Simulation summary

compound, case, theory, remark, C_Q(¹⁷O) [MHz]
a-InGaZnO4 at a low density of 5.24 g/cm³, "O atom (bonded to 2 Ga and 1 Zn; 3.59 Å from the defect) at an O vacancy (charge 0; the missing O was bonded to 1 In, 2 Ga and 1 Zn; nearest metals Zn at 1.7 Å, Ga at 1.8 Å, Ga at 1.9 Å, In at 2.5 Å and Zn at 3.7 Å)", LAK on r2SCAN geometries, such values missed their lab check; a learned potential made the glass, 3.38